DFT results

MgZrInAl intermetallic (Pmmm) / r2SCAN (remark: metallic, and in good metals electrons carry most of the heat) / Pugh ratio (K/G): 1.36 / longitudinal sound velocity: 5.64 km s⁻¹ / shear-wave speed c_s: 3.44 km s⁻¹ / v_m: 3.80 km s⁻¹ / Θ_D: 418 K / minimum lattice contribution to the thermal conductivity: 0.95 W/m·K